First-principles data

formula, symmetry, system, method, remark, result
InGa3As4, Cc, -, DFT-HSE06, doubtful: it includes the strain energy of another functional's geometry, energy relative to the Cm order with 42% unlike pairs -2.787 meV/atom
SrVS3, P63/mmc, -, r2SCAN+rVV10, -, density of states within about 0.2 eV of the Fermi level 0.513 states/eV per atom; spin polarisation near the Fermi level 89.70 %; largest spin moment on one atom 1.145 μB
TiSiO4, P2, -3% uniaxial strain along [001], rigid-ion Morse (force field), -, volume 15 Å³/atom
cesium silver yttrium fluoride (Cs2AgYF6), "P4/mmm, No. 123", "P4/mmm ordering, 33% unlike pairs", DFT (LDA), -, volume 19 Å³/atom
Sr2ZrSnO6, P4/mmm, on the lattice of Ba2ZrSnO6, DFT (LDA), without LO-TO splitting, highest zone-center phonon 773 cm-1
potassium magnesium phosphide (KMgP), "P4/nmm, No. 129", -4.5% isotropic strain within the (110) plane, PET-OMat-S+D3(BJ) (machine-learned potential), -, volume 22 Å³/atom
AuLiI2, R3m, -, DFT-PBEsol, doubtful, lattice constant c 21.45 Å
tungsten ruthenium nitride (WRuN2), "P3m1, No. 156", -, PET-OMat-S (machine-learned potential), -, shear modulus (Hill average) 53.47 GPa; Young's modulus (Hill average) 149.2 GPa; elastic constant C11 291.3 GPa; elastic constant C12 146.8 GPa; elastic constant C13 216.4 GPa; elastic constant C33 564.9 GPa
WSe2, -, sheet, DFT-PBEsol, -, mean in-plane Young's modulus of the sheet 125.7 N/m
spinel magnesium gallate, -, -, SevenNet-0 (machine-learned potential), -, volume 11 Å³/atom
CdHgS2, P3m1, -3.6% biaxial strain in the (10-10) plane, DFT-r2SCAN, -, volume 25 Å³/atom
barium calcium titanium oxide (BaCaTi2O6), "Fm-3m, No. 225", -, DFT-PBE, -, calculated smallest direct gap 1.828 eV